Q: What does DFT-PBE give for BePtSe3 [Cmcm] (at 4 GPa)?
A: The electronic density of states near the Fermi level (within about 0.2 eV) is 0.243 states/eV per atom.

Q: What does PW91 give for TiW [Pm3̄m] (uniaxial strain ∥ [111]: +1.2%)?
A: The electronic density of states near the Fermi level (within about 0.2 eV) is 1.696 states/eV per atom and the ⟨v_F⟩ is 4.389 10⁵ m/s.

Q: What does revTPSS give for CN₃Nb₂Ta₂ [P4/mmm]?
A: The electronic density of states near the Fermi level (within about 0.2 eV) is 0.466 states/eV per atom.

Task: estimate the DFT-PBE result for Ag₂PSe [R3̄m] (pressurized to 7.5 GPa).
Answer: electronic density of states near the Fermi level (within about 0.2 eV) 0.460 states/eV per atom and ⟨v_F⟩ 7.168 10⁵ m/s

Q: What does DFT (LDA) give for MgCu4Sn [F-43m] (-2% uniaxial strain along [110])?
A: The electronic density of states near the Fermi level (within about 0.2 eV) is 0.149 states/eV per atom.

Q: What does DFT-r2SCAN give for GeO₂Pd [R3̄m] (+1.2% isotropic strain within the (0001) plane)?
A: The electronic density of states near the Fermi level (within about 0.2 eV) is 0.574 states/eV per atom and the ⟨v_F⟩ is 2.671 10⁵ m/s.

Task: estimate the rSCAN result for AgAuIn₈ [C222] (remark: doubtful: the k-mesh, or the interpolation on it, may be too coarse).
Answer: electronic density of states near the Fermi level (within about 0.2 eV) 0.383 states/eV per atom

Task: estimate the rev-vdW-DF2 result for GaBNSb [Pmm2] (at 6 GPa).
Answer: electronic density of states near the Fermi level (within about 0.2 eV) 0.245 states/eV per atom